SnGaIn10 (C2), biaxial ε∥ = -1.2%, (001) plane
functional: DFT (PBE)
remark: doubtful
strain energy per atom: 1.418 meV per atom

CdMg4O5 (I-4m2), +0.8% biaxial strain in the (001) plane
functional: r2SCAN meta-GGA
strain energy per atom: 0.376 meV per atom
direction-averaged in-plane stress σip (positive for tension): 0.640 GPa

NbTaO5 (Pmm2), under +3.6% shear between [100] and [010]
functional: MACE-MPA-0 (machine-learned potential)
strain energy per atom: 1.393 meV per atom
shear stress: 0.845 GPa

CdGa2S4 (Fd-3m), -2.4% uniaxial strain along [001]
functional: r2SCAN meta-GGA
strain energy per atom: 1.131 meV per atom
uniaxial tensile stress (negative in compression): -0.717 GPa

Ca2CdGeO5 (Pmm2), +1.5% shear strain between [100] and [001]
functional: PET-OMAD-S (machine-learned potential)
strain energy per atom: 0.132 meV per atom
shear stress: 0.111 GPa

Li2BiNbO6 (R3), -0.5% biaxial strain in the (0001) plane
functional: MACE-MPA-0 (machine-learned potential)
strain energy per atom: 0.344 meV per atom
direction-averaged in-plane stress σip (positive for tension): -0.957 GPa

WSSe (Pm), biaxial ε∥ = -3.6%, (001) plane
functional: PBE+D3(BJ)
strain energy per atom: 43.22 meV per atom
direction-averaged in-plane stress σip (positive for tension): -10.98 GPa

Sn4PdAu3 (P2/m), under uniaxial strain of -2% in the [100] direction
functional: PET-OMat-S (machine-learned potential)
strain energy per atom: 2.874 meV per atom
uniaxial tensile stress (negative in compression): -2.090 GPa

epsilon-SnAg3, biaxial ε∥ = +1.5%, (001) plane
functional: PET-OMAD-S (machine-learned potential)
strain energy per atom: 2.003 meV per atom
direction-averaged in-plane stress σip (positive for tension): 1.214 GPa

In3PAs2 (Pmm2), +2% biaxial strain in the (001) plane
functional: MACE-MPA-0 (machine-learned potential)
strain energy per atom: 4.298 meV per atom
direction-averaged in-plane stress σip (positive for tension): 1.185 GPa

Al5Ag3 (Amm2), under uniaxial strain of +0.75% in the [001] direction
functional: EAM (force field)
strain energy per atom: 0.230 meV per atom
uniaxial tensile stress (negative in compression): 0.570 GPa

HgZnSeTe (Pmm2), biaxial ε∥ = +4.5%, (001) plane
functional: DFT-LDA
strain energy per atom: 17.88 meV per atom
direction-averaged in-plane stress σip (positive for tension): 2.233 GPa